DFT (PBEsol) run on RuPt (C2/m), zinc on the platinum site (ZnPt), 1 out of 18 finished: ΔE_sub = -0.7 eV
rev-vdW-DF2 run on WNbS4 (P-6m2), Re substituting for Nb, 1 in 4 finished: ΔE_sub = 0.6 eV
r²SCAN+rVV10 run on alpha-SnS, nickel on the tin site (NiSn), 1 out of 16 (remark: doubtful: it includes the strain energy of another functional's geometry) finished: ΔE_sub = 1.2 eV
r²SCAN-L run on Mo₃VS₆Se₂ (Imm2), tellurium on the selenium site (Te_Se), 1 out of 4 (remark: doubtful: it includes the strain energy of another functional's geometry) finished: ΔE_sub = 0.8 eV